compound, space group, functional, calculated minimum direct band gap [eV]
Ac5AsP4, P63/mmc, HSE06, 0.74
SrMg2N2, P-3m1, SCAN, 2.37